{"formula": "w-GaN:B with B at 8.33% of cation sites", "case": "(0001) thin film under +3% biaxial strain, one quasirandom Ga44B4N48 supercell", "xc": "DFT (PBEsol)", "remark": "not checked against measurements", "kt^2 [%]": 3.1}
{"formula": "dimerized Ge(100)-(2×1) slab with one Ge–OH and one Ge–H bond per dimer (all Ge–OH on the same side of the row)", "case": "band of the bend of OH bonded to Ge (mixed with the rock of CH3 bonded to N; one mode per cell) at the reacting site after the step O-H* + Hf(NMe2)4 → O-Hf(NMe2)3* + HNMe2, 1.3 nm² surface cell", "xc": "r²SCAN+rVV10", "remark": "the product may have lower forms", "harm. freq. [1/cm]": 1132}